First-principles data

Compound  Symmetry  Case  Method  Remark  Result
CaP<sub>2</sub>Si(001)  P4<sub>1</sub>2<sub>1</sub>2  top layer 2 P, then Ca  r²SCAN  -  mean in-plane tensile surface stress 0.6 N/m
β-BrNZr  -  vacant N site  r2SCAN+rVV10 with HSE06 band edges  further charges may be stable  zero-phonon line for electron capture in charge state +2 1.52 eV; structural relaxation energy after a defect of charge +2 captures an electron 0.42 eV; average vibrational quantum for electron capture by a centre of charge +2 49 meV; Huang–Rhys factor S (lower bound, electron capture, q = +2) 8.5; classical electron capture barrier for charge state +2 0.73 eV; PL band maximum ħω_max for radiative capture of a CBM electron in charge state +2 1.10 eV